DFT results

formula, system, theory, remark, "Ru 3d5/2 BE (vs. EF, one-point calibration to experiment) [eV]", Ru 3d5/2 relative binding energy (substrate line set to zero) [eV]
O(2×2)/Ru(0001) surface with hcp-site O at 1/4 ML coverage, "surface Ru atom (bonded to H and 9 Ru, and to Si of the adsorbate; 1.2 Å below the adsorbate-free surface's top heavy atom) beside reacted SiH2Cl2 (split into ClHSi (on O and Ru), H (on Ru) and Cl (on Ru)), coverage 0.99 per nm²", PBEsol ΔSCF on r2SCAN+rVV10 geometries, "its lab check passed, but had no case like this; other products may be lower", 279.73, -0.27